Calculations on W diffusion along the coincidence interface of Ru(0001) with Al-terminated α-Al2O3(0001) (matched at 3:1 surface cells, rotated by 30°, Al2O3 strained by -1.6% and -1.6%) with r2SCAN (remark: this method missed its lab check; an idealized interface; not relaxed in its magnetic state; the cell's two interfaces act on each other across the thin layer) yield an energy of substitutional W paired with an Ru-site vacancy, relative to the lowest-energy W state there of 0.94 eV.